Calculated properties

PBEsol+SOC gives a (010) slab of monoclinic SrCuMnTe3 (space group P2_1/m, #11) (4.1 Å film) (remark: doubtful: it includes the strain energy of another functional's geometry) a surface formation energy of 0.3 J/m².
r2SCAN gives the (010) surface of PtAuAg2 (space group C2/m) (5.6 Å film) a surface formation energy of 1.3 J/m².
HSE06 predicts that a (10-10) slab of hexagonal Sc2HfB6 (space group P6/mmm, #191) (14.1 Å film) (remark: doubtful: it includes the strain energy of another functional's geometry) has a surface formation energy of 3.3 J/m².
HSE06 gives a (010) slab of orthorhombic ZnInNO (space group Pmc2_1, #26) (17.4 Å film) a surface formation energy of 1.7 J/m².
MEAM (force field) predicts that the (10-10) surface of Mn3Fe (space group P63/mmc) (12.7 Å film) has a surface formation energy of 1.6 J/m².
PBEsol predicts that a (11-20) slab of hexagonal Mo2CSi (space group P-6m2, #187) (4.4 Å film) has a surface formation energy of 2.7 J/m².
MACE-MPA-0 (machine-learned potential) predicts that a (100) slab of tetragonal Ga4AlAs5 (space group I-4, #82) (18.0 Å film) has a surface formation energy of 0.8 J/m².
PBEsol predicts that the (010) surface of SrSbO2Cl (space group P21/m) (6.2 Å film) has a surface formation energy of 0.5 J/m².
MACE-MPA-0+D3(BJ) (machine-learned potential) predicts that the (010) surface of Ba2HgO2Br2 (space group C2/m) (8.5 Å film) has a surface formation energy of 0.6 J/m².
PET-OMat-S (machine-learned potential) predicts that the (010) surface of Hf2Se3 (space group C2/c) (11.1 Å film) has a surface formation energy of 0.5 J/m².
PBEsol gives a (001) slab of tetragonal LaIr4B4 (space group P4_2/n, #86) (5.9 Å film) a surface formation energy of 2.3 J/m².
BEEF-vdW gives a (11-20) slab of rhombohedral SrGeF6 (space group R-3m, #166) (7.1 Å film) (remark: doubtful: it includes the strain energy of another functional's geometry) a surface formation energy of 0.2 J/m².